DFT results

crystal & space group & system & theory & remark & result \\
\hline
monoclinic ZrO2 & P21/c, no. 14 & Cl_O-Nb_Zr complex, most favourable atomic arrangement for each defect charge & r2SCAN meta-GGA & not checked against measurements & relaxation volume (charge 0) 1.9 Å³ \\
β-Ga2O3 & - & Be_Ga-Ge_Ga complex, most favourable atomic arrangement for each defect charge & DD-r2SCAN & not checked against measurements & relaxation volume (charge +1, Fermi level at the valence band top) -7.3 Å³; relaxation volume (charge +1, Fermi level at the conduction band bottom) -0.1 Å³ \\
α-Al2O3 & R-3c, no. 167 & Ca_Al-N_O complex, most favourable atomic arrangement for each defect charge & r2SCAN meta-GGA & not checked against measurements & relaxation volume (charge 0) 14.6 Å³; slope of the formation energy with tensile biaxial strain in the (001) plane (charge 0) -360 meV/%; slope of the formation energy with tensile strain under uniaxial stress along [100] (charge 0, minimum over orientations) -202 meV/%; slope of the formation energy with tensile strain under uniaxial stress along [100] (charge 0, maximum over orientations) -80 meV/% \\
GaAs & - & Ga_As-N_As complex, most favourable atomic arrangement for each defect charge & DD-r2SCAN & - & relaxation volume (charge -1, Fermi level at the valence band top) -25.2 Å³; relaxation volume (charge -1, Fermi level at the conduction band bottom) -43.4 Å³; slope of the formation energy with tensile biaxial strain in the (001) plane (charge -1, Fermi level at the valence band top, minimum over orientations) 90 meV/%; slope of the formation energy with tensile biaxial strain in the (001) plane (charge -1, Fermi level at the valence band top, maximum over orientations) 157 meV/%; slope of the formation energy with tensile strain under uniaxial stress along [110] (charge -1, Fermi level at the valence band top, minimum over orientations) 39 meV/%; slope of the formation energy with tensile strain under uniaxial stress along [110] (charge -1, Fermi level at the valence band top, maximum over orientations) 78 meV/% \\
C & Fd-3m, no. 227 & O_C-Sn_C complex, most favourable atomic arrangement for each defect charge & r2SCAN meta-GGA & - & relaxation volume (charge 0) 18.3 Å³; slope of the formation energy with tensile biaxial strain in the (001) plane (charge 0, minimum over orientations) -1079 meV/%; slope of the formation energy with tensile biaxial strain in the (001) plane (charge 0, maximum over orientations) -606 meV/%; slope of the formation energy with tensile strain under uniaxial stress along [110] (charge 0, minimum over orientations) -625 meV/%; slope of the formation energy with tensile strain under uniaxial stress along [110] (charge 0, maximum over orientations) -190 meV/% \\
α-quartz GeO2 & - & N_O-P_Ge complex, most favourable atomic arrangement for each defect charge & HSE06 hybrid DFT & the pair may not be bound; not checked against measurements & relaxation volume (charge +1, Fermi level at the valence band top) -10.3 Å³; relaxation volume (charge +1, Fermi level at the conduction band bottom) -1.3 Å³ \\
alpha-quartz SiO2 & P3221 & Al on Si's site next to interstitial Cu, in its lowest form at each charge & r2SCAN meta-GGA & not checked against measurements & relaxation volume (charge +1, Fermi level at the valence band top) 13.4 Å³; relaxation volume (charge +1, Fermi level at the conduction band bottom) 28.3 Å³ \\
Nb & - & Ti_Nb-V_Nb complex, at the lowest point of the migration energy curve & GGA-PBEsol & a rival form or path lies close; this method missed its lab check & relaxation volume -8.7 Å³ \\
bixbyite Y2O3 & - & N_O-N_O complex, most favourable atomic arrangement for each defect charge & HSE06 hybrid DFT & depends on the cell's size; an unsure charge correction; not checked against measurements & relaxation volume (charge +4, Fermi level at the valence band top) 15.7 Å³; relaxation volume (charge +4, Fermi level at the conduction band bottom) 34.3 Å³ \\
Si & - & Al_Si-S_Si complex, most favourable atomic arrangement for each defect charge & DD-r2SCAN & - & relaxation volume (charge +1, Fermi level at the valence band top) 3.6 Å³; relaxation volume (charge +1, Fermi level at the conduction band bottom) 0.9 Å³; slope of the formation energy with tensile biaxial strain in the (001) plane (charge +1, Fermi level at the valence band top) -28 meV/%; slope of the formation energy with tensile strain under uniaxial stress along [110] (charge +1, Fermi level at the valence band top, minimum over orientations) -17 meV/%; slope of the formation energy with tensile strain under uniaxial stress along [110] (charge +1, Fermi level at the valence band top, maximum over orientations) -10 meV/% \\
hexagonal La2O3 & - & Al_La-Hf_La complex, most favourable atomic arrangement for each defect charge & DD-r2SCAN & not checked against measurements & relaxation volume (charge -1, Fermi level at the valence band top) -7.4 Å³; relaxation volume (charge -1, Fermi level at the conduction band bottom) -7.9 Å³; slope of the formation energy with tensile biaxial strain in the (001) plane (charge -1, Fermi level at the valence band top) 218 meV/%; slope of the formation energy with tensile strain under uniaxial stress along [100] (charge -1, Fermi level at the valence band top, minimum over orientations) -33 meV/%; slope of the formation energy with tensile strain under uniaxial stress along [100] (charge -1, Fermi level at the valence band top, maximum over orientations) 79 meV/% \\
BN & F-43m & Si on B's site next to a vacancy of B, in its lowest form at each charge & r2SCAN meta-GGA & not checked against measurements & relaxation volume (charge 0) 7.7 Å³; slope of the formation energy with tensile biaxial strain in the (001) plane (charge 0, minimum over orientations) -333 meV/%; slope of the formation energy with tensile biaxial strain in the (001) plane (charge 0, maximum over orientations) -226 meV/%; slope of the formation energy with tensile strain under uniaxial stress along [110] (charge 0, minimum over orientations) -178 meV/%; slope of the formation energy with tensile strain under uniaxial stress along [110] (charge 0, maximum over orientations) -106 meV/% \\
cubic Sc2O3 & - & Ca_Sc-V_Sc complex, at the lowest point of the migration energy curve & r2SCAN meta-GGA & the pair may not be bound; a rival form or path lies close; not checked against measurements & relaxation volume (charge -4, Fermi level at the valence band top) 19.7 Å³; relaxation volume (charge -4, Fermi level at the conduction band bottom) 14.4 Å³ \\
zircon (ZrSiO4) & - & Y_Zr-Y_Zr complex, most favourable atomic arrangement for each defect charge & HSEsol & not checked against measurements & relaxation volume (charge -1, Fermi level at the valence band top) 16.7 Å³; relaxation volume (charge -1, Fermi level at the conduction band bottom) 12.6 Å³ \\
zinc-blende ZnS & F-43m, no. 216 & Na_Zn-Na_Zn complex, most favourable atomic arrangement for each defect charge & r2SCAN meta-GGA & not checked against measurements & relaxation volume (charge 0) 21.5 Å³; slope of the formation energy with tensile biaxial strain in the (001) plane (charge 0, minimum over orientations) -131 meV/%; slope of the formation energy with tensile biaxial strain in the (001) plane (charge 0, maximum over orientations) 8 meV/%; slope of the formation energy with tensile strain under uniaxial stress along [110] (charge 0, minimum over orientations) -75 meV/%; slope of the formation energy with tensile strain under uniaxial stress along [110] (charge 0, maximum over orientations) 52 meV/% \\
ScSi & Cmcm, no. 63 & N_i-V_Sc complex & r2SCAN meta-GGA & probably only metastable against splitting into two defects; another form has nearly the same energy & relaxation volume (192-site supercell) 0.1 Å³; distance from the defect atom to the nearest Si atom 1.92 Å; distance from the N defect atom to the center of the vacant site 2.08 Å; Bader charge of the N defect atom -2.05 e \\
zinc-blende GaP & F-43m & Hf on Ga's site, in its lowest form at each charge & HSE06 hybrid DFT & not checked against measurements & relaxation volume (charge 0) 11.6 Å³; slope of the formation energy with tensile biaxial strain in the (001) plane (charge 0, minimum over orientations) -91 meV/%; slope of the formation energy with tensile biaxial strain in the (001) plane (charge 0, maximum over orientations) -37 meV/%; slope of the formation energy with tensile strain under uniaxial stress along [110] (charge 0, minimum over orientations) -44 meV/%; slope of the formation energy with tensile strain under uniaxial stress along [110] (charge 0, maximum over orientations) -18 meV/% \\
diamond-cubic Ge & Fd-3m & In on Ge's site next to interstitial F, in its lowest form at each charge & HSE06 hybrid DFT & the pair may not be bound & relaxation volume (charge -2, Fermi level at the valence band top) 19.7 Å³; relaxation volume (charge -2, Fermi level at the conduction band bottom) 3.3 Å³; slope of the formation energy with tensile biaxial strain in the (001) plane (charge -2, Fermi level at the valence band top) -116 meV/%; slope of the formation energy with tensile strain under uniaxial stress along [110] (charge -2, Fermi level at the valence band top, minimum over orientations) -62 meV/%; slope of the formation energy with tensile strain under uniaxial stress along [110] (charge -2, Fermi level at the valence band top, maximum over orientations) -51 meV/% \\
AlN & - & Zr_Al-N_i complex, most favourable atomic arrangement for each defect charge & DD-r2SCAN & not checked against measurements & relaxation volume (charge 0) 17.4 Å³; slope of the formation energy with tensile biaxial strain in the (001) plane (charge 0) -548 meV/%; slope of the formation energy with tensile strain under uniaxial stress along [100] (charge 0, minimum over orientations) -202 meV/%; slope of the formation energy with tensile strain under uniaxial stress along [100] (charge 0, maximum over orientations) -192 meV/% \\
sinoite (Si2N2O) & - & Hf_i, at the lowest point of the migration energy curve & HSE06 hybrid DFT & not checked against measurements & relaxation volume (charge +2, Fermi level at the valence band top) 1.9 Å³; relaxation volume (charge +2, Fermi level at the conduction band bottom) 20.5 Å³ \\
MgO & - & Sc_Mg-V_Mg complex, most favourable atomic arrangement for each defect charge & HSEsol & not checked against measurements & relaxation volume (charge -1, Fermi level at the valence band top) 5.2 Å³; relaxation volume (charge -1, Fermi level at the conduction band bottom) -4.9 Å³; slope of the formation energy with tensile biaxial strain in the (001) plane (charge -1, Fermi level at the valence band top, minimum over orientations) -84 meV/%; slope of the formation energy with tensile biaxial strain in the (001) plane (charge -1, Fermi level at the valence band top, maximum over orientations) -67 meV/%; slope of the formation energy with tensile strain under uniaxial stress along [110] (charge -1, Fermi level at the valence band top, minimum over orientations) -39 meV/%; slope of the formation energy with tensile strain under uniaxial stress along [110] (charge -1, Fermi level at the valence band top, maximum over orientations) -26 meV/% \\
monoclinic HfO2 & - & Al_Hf-Cu_i complex, most favourable atomic arrangement for each defect charge & DD-r2SCAN & not checked against measurements & relaxation volume (charge +1, Fermi level at the valence band top) 0.3 Å³; relaxation volume (charge +1, Fermi level at the conduction band bottom) 1.6 Å³ \\
Al3Lu & Pm-3m, no. 221 & O_i-V_Al complex, in a hole beside the vacant site & r2SCAN meta-GGA & another form may be the real one & relaxation volume (216-site supercell) 6.1 Å³; distance from the defect atom to the nearest Al atom 1.92 Å; distance from the O defect atom to the center of the vacant site 2.28 Å; Bader charge of the O defect atom -1.83 e \\
bixbyite In2O3 & - & Ge_In-Mg_In complex, most favourable atomic arrangement for each defect charge & r2SCAN meta-GGA & not checked against measurements & relaxation volume (charge 0) -15.1 Å³; slope of the formation energy with tensile biaxial strain in the (001) plane (charge 0, minimum over orientations) 154 meV/%; slope of the formation energy with tensile biaxial strain in the (001) plane (charge 0, maximum over orientations) 163 meV/%; slope of the formation energy with tensile strain under uniaxial stress along [110] (charge 0, minimum over orientations) 33 meV/%; slope of the formation energy with tensile strain under uniaxial stress along [110] (charge 0, maximum over orientations) 78 meV/% \\